{"formula": "one excess H2O in molecular or dissociated (2 OH) form in a-InGaZnO (In/Ga/Zn = 4/2/3)", "case": "at a site beside a void where it rests at charge 0 as two hydroxyls, with O bonded to Zn at 2.00 Å, In at 2.28 Å, In at 2.30 Å, and O bonded to Ga at 1.92 Å, In at 2.25 Å, Fermi level at the conduction band minimum, against water vapour", "xc": "HSE06", "remark": "a learned potential made the glass; not checked against measurements, and a related check on crystals missed; without dispersion; one site in one model", "formation energy at charge 0 [eV]": -1.38}
{"formula": "SiH3CH2CHCH2 adsorbed on Si-terminated PtSi(011) (axes b < a < c)", "xc": "r²SCAN+rVV10//rev-vdW-DF2", "remark": "the same calculation in rev-vdW-DF2 missed its lab check", "ΔE_ads (negative for stable adsorption) [eV]": -2.04, "formation energy referenced to gas-phase CH4, SiH4 and H2 [eV]": 1.37}
{"formula": "Si2H6 adsorbed on bare monoclinic HfO2(-111)", "case": "coverage 0.76 per nm², intact", "xc": "r²SCAN+rVV10", "remark": "at best metastable, as a reacted form is lower in r2SCAN+rVV10; some Bader basins are ill defined", "net charge of the adsorbed species by Bader partitioning [e]": 0.18}
{"formula": "amorphous Si3N4, surface groups: 4.3 NH2/nm² + 4.3 NH/nm²", "case": "reaction N-H* + Hf(OtBu)4 → N-Hf(OtBu)3* + tBuOH (Hf(OtBu)4 = tetrakis(tert-butoxo)hafnium) at a full inhibitor layer of acetic acid (bound by AcOH + NH2* → C2H3O2* + NH3; 4.3 per nm²), less one molecule per cell,, supercell area of 1.16 nm²", "xc": "optB88-vdW//r²SCAN+rVV10", "remark": "not checked against measurements; crowded by its periodic images; its edge-sharing tetrahedra may be unusually reactive; one patch of a glass that a learned potential made; the slab has a lower form", "activation barrier relative to the adsorbed state [eV]": 2.15}
{"formula": "gas-phase reaction In(NH2)(NMe2)2 → In(NMe2)2 + NH2", "xc": "ωB97M(2)//PBE0-D3(BJ)", "remark": "not checked against measurements", "bond dissociation enthalpy at 298 K [kJ mol⁻¹]": 299.5}
{"formula": "V_O–N complex near the a-Al2O3/a-InGaZn4O7 interface", "case": "0.2 angstroms inside the Al2O3 (amorphous) from interface 1", "xc": "HISS", "remark": "one site in one model; shallow levels aren't counted; includes a wider rearrangement of the stack; a charge that is stable in HSE06 wasn't tried in r2SCAN", "stable defect charge at E_F − E_V = 0, with E_V that of a-InGaZn4O7 [e]": 3, "equilibrium charge state at E_F = E_C in a-InGaZn4O7 [e]": -1}
{"formula": "gaseous bis(tert-butylimido)bis(dimethylamido)tungsten (W(NtBu)2(NMe2)2)", "case": "C atom (bonded to 3 H and N; one of 4 alike), isolated-molecule calculation", "xc": "PBEsol ΔSCF on r²SCAN+rVV10 geometries", "remark": "its lab check passed, but lacked some of these elements", "C 1s BE (vs. E_vac, one-point calibration to experiment) [eV]": 290.83, "C 1s BE shift from C with 4 bonded H neighbors in CH4 vapor [eV]": -0.01}
{"formula": "(0001)-oriented wurtzite AlN between shorted (111)-oriented copper electrodes", "case": "single-domain film of 8 cation layers, abrupt interfaces, fcc-Cu coherently strained to the film", "xc": "r²SCAN+rVV10", "remark": "not checked against measurements", "minimum principal strain of the electrode matched to the film (tensile positive) [%]": 2.2, "upper principal value of the electrode's lattice-mismatch strain when fitted to the film (positive if stretched) [%]": 2.2}
{"formula": "the intermediate in the aqueous cleavage of the Si-O bond of Si(CH3)(OH)2-OSiH3 (a cluster model of a low-k organosilicate) by H3PO4", "case": "3 further explicit waters, etchant at 1 mol/L, associative path; at this point: adduct", "xc": "B3LYP-D4/C-PCM", "length of the Si–O bond to the leaving group [Å]": 1.735}
{"formula": "gas-phase dissociative electron attachment e⁻ + PhEt → CH2Ph⁻ + CH3", "case": "parent molecule: ethylbenzene", "xc": "CCSD(T)//ωB97X-D3(BJ)", "remark": "not checked against measurements", "thermochemical threshold at 0 K [eV]": 2.41}
{"formula": "formation of MoON* and HCl* from MoO(HCl)N* on the Mo/N-terminated (001) facet of β-phase Mo2N", "xc": "harmonic transition-state theory on r²SCAN+rVV10//rev-vdW-DF2", "remark": "the same calculation in rev-vdW-DF2 missed its lab check on barriers", "log10 of the rate constant of the forward reaction in s⁻¹ at 200 °C": 7.1, "log10 of the rate constant of the forward reaction in s⁻¹ at 300 °C": 8.1, "log10 of the rate constant of the forward reaction in s⁻¹ at 400 °C": 8.9, "lg(k_rev/s⁻¹) at 300 °C, site-normalised, unit coverages": 7.8}
{"formula": "clean MgO(100) surface", "case": "surface Mg atom (bonded to 5 O, and to F of the adsorbate; 2.2 Å below the adsorbate-free surface's top heavy atom) beside reacted CF2 (split into CO (with O from the slab, on Mg) and 2 × F (on Mg)), surface concentration Γ = 0.71 nm⁻²", "xc": "r²SCAN on r²SCAN+rVV10 geometries", "remark": "other products may be lower", "net Bader charge of the magnesium atom in the ground state [e]": 1.67, "q_Bader(Mg) with the core hole (hole charge included) [e]": 2.29}
{"formula": "one Na atom on free-standing pristine monolayer 1H-MoS2, at 2% biaxial tension", "case": "where it lands", "xc": "r²SCAN+rVV10", "remark": "this method missed its lab check", "d_⊥ from the sheet mid-plane [Å]": 3.55}
{"formula": "gaseous RhCp2", "case": "name: bis(cyclopentadienyl)rhodium", "xc": "ωB97M-V//ωB97X-D3(BJ)", "remark": "not checked against measurements", "vertical ionization energy [eV]": 5.04, "AIE [eV]": 4.87, "adiabatic electron affinity E_ea [eV]": 0.36, "vertical detachment energy (VDE) of the anion [eV]": 0.90}
{"formula": "Y3Cu4Sn4", "sg": "Immm", "case": "r2SCAN-relaxed structure, a < b < c", "xc": "LAK + Boltzmann transport with a constant mean free path", "remark": "the same calculation in r2SCAN missed its lab check; so anisotropic that a polycrystal's value can lie far from the mean", "effective carrier density derived from the magnitude of the averaged Hall coefficient at 295 K [×10²² cm⁻³]": 0.597, "Hall-effect mobility at 295 K per nm of carrier mean free path [cm²/Vs]": 3.08}
{"formula": "LaGa6", "sg": "P4/nbm", "case": "r2SCAN structure", "xc": "r²SCAN + spin-orbit coupling", "areal ballistic conductance for transport normal to the (001) plane [×10¹⁵ S/m²]": 0.171, "areal ballistic conductance for transport normal to the (100) plane [×10¹⁵ S/m²]": 0.275, "areal ballistic conductance for transport normal to the (110) plane [×10¹⁵ S/m²]": 0.306, "areal ballistic conductance for transport normal to the (101) plane [×10¹⁵ S/m²]": 0.248, "areal ballistic conductance for transport normal to the (111) plane [×10¹⁵ S/m²]": 0.280}